Calculated properties

We ran DFT (r2SCAN) on amorphous Co64Zr17B12Fe7 (remark: a learned potential made the glass; the density missed its lab check) and found that its mean coordination by solid-angle shells is 12.025 and its mean bond length by solid-angle shells is 2.576 Å. When Mg(0001) on an α-silicon nitride-type Si3N4(10−10) substrate is calculated with r²SCAN+rVV10 with HSE06 band edges, the electron barrier is 3.01 eV. We ran DFT (r2SCAN) on magnesium cobalt iridium germanide (Mg2CoIrGe2) in Ibam and found that its field gradient's asymmetry (Ge) is 0.03. When yttrium rhodium nitride (Y3RhN) in Cmcm is calculated with DFT (r2SCAN), the nearest neighbours (Y–N) is 2.43 Å and the nearest neighbours (Y–Rh) is 2.82 Å. When amorphous As15Se61Te24 is calculated with r²SCAN+rVV10, the formation energy is 0.043 eV/atom. We ran hybrid DFT (HSE06) on Sb_{Al} in ordered Ga0.5Al0.5Sb in P-4m2 (remark: further charges may be stable) and found that its zero phonon line (electron capture at charge +2) is 0.58 eV, its relaxation energy (electron capture at charge +2) is 0.12 eV, its mean phonon energy (electron capture at charge +2) is 22 meV, its emission peak if radiative (electron capture at charge +2) is 0.46 eV and its emission width at 300 K (electron capture at charge +2) is 0.19 eV. We ran DFT (r2SCAN) on copper zinc indium sulfide (Cu2ZnIn2S5) in Cm and found that its rms displacement along one axis at 298 K (Cu) is 0.131 Å, its rms displacement along one axis at 298 K (Zn) is 0.111 Å, its rms displacement along one axis at 298 K (In) is 0.103 Å and its rms displacement along one axis at 298 K (S) is 0.099 Å. We ran DFT (r2SCAN) on MgIrO4 in Pnc2 and found that its rms displacement at 298 K (O, a) is 0.068 Å, its rms displacement at 298 K (O, b) is 0.075 Å and its rms displacement at 298 K (O, c) is 0.071 Å. When bismuth iron oxide (Bi2FeO6) in P4_2/mnm is calculated with DFT (r2SCAN), the spin wave stiffness is 115 meV Å² and the exchange stiffness is 1.7 pJ/m. We ran DFT (r2SCAN) on BaFeIrAs2 in I-4m2 and found that its field gradient's asymmetry (Fe) is 0.12. When Ir-193 Mossbauer data on scandium iridium boride (ScIr2B2) in I4/mmm is calculated with DFT (r2SCAN), the quadrupole splitting (Ir) is 3.99 mm/s, the field gradient Vzz (Ir) is 25.9 ×10²¹ V/m² and the field gradient's asymmetry (Ir) is 0.00. We ran r²SCAN with HSE06 band edges on interstitial Zn in Zn4BeS5 in I-4m2 (in the growth that favours it most) (remark: further charges may be stable) and found that its formation energy with Fermi level at valence band top (charge +2) is -1.68 eV, its formation energy with Fermi level at valence band top (charge +1) is 1.33 eV and its formation energy with Fermi level at valence band top (charge 0) is 3.85 eV. We ran hybrid DFT (HSE06) on Mg_{In} in chalcopyrite copper indium diselenide and found that its transition level above valence band (0/-1) is 0.03 eV and its transition level below conduction band (0/-1) is 0.82 eV. We ran DFT (r2SCAN) on CuHg2BS4 in I-4 and found that its field gradient Vzz (B) is -0.042 ×10²¹ V/m². When potassium yttrium copper sulfide (KY2CuS4) in Cmcm is calculated with GW (G₀W₀@r²SCAN), the calculated band gap is 2.37 eV. When BiInO3(100)/ZnSe(110) is calculated with r²SCAN+rVV10 with HSE06 band edges (remark: this method missed its lab check), the conduction offset (film less substrate) is -0.32 eV. We ran DFT (r2SCAN) on Au-197 Mossbauer data on lanthanum gold silicide (LaAuSi) in P6_3/mmc and found that its quadrupole splitting (Au) is 4.99 mm/s, its field gradient Vzz (Au) is 47.0 ×10²¹ V/m² and its field gradient's asymmetry (Au) is 0.00. When Ag4SeF2 in Fdd2 is calculated with GW (G₀W₀@HSE06), the calculated least direct gap is 0.91 eV, the quasiparticle weight at valence top is 0.75 and the quasiparticle weight at conduction bottom is 0.77. When LaSn in Cmcm is calculated with DFT (r2SCAN), the resistivity times mean free path along worst axis is 41.0 ×10⁻¹⁶ Ω m². When the TiTc(100)/TaAs(001) interface is calculated with r²SCAN+rVV10, the work of separation is 3.37 J/m² and the contact potential is -0.11 eV. When electrons in β-Na2S2 in P63/mmc is calculated with HSE06 + SOC, the highest power factor over relaxation time (900 K) is 15 ×10¹⁰ W/(m K² s). When N_{F} in Ba3NF3 in P2_1/m (site 2e at 0.01 0.25 0.11) is calculated with r²SCAN with HSE06 band edges (remark: further charges may be stable), the transition level above valence band (-1/-2) is 0.89 eV. When Lu6FeSb2 in P-62m is calculated with r²SCAN + SOC, the magnetic anisotropy constant is 0.73 MJ/m³ and the magnetic anisotropy energy is 1.0 meV per magnetic atom. When rubidium hexaiodoplatinate in Fm-3m is calculated with HSE06 + SOC, the undoped Seebeck coefficient (600 K) is -468 μV/K and the undoped Seebeck coefficient (900 K) is -336 μV/K.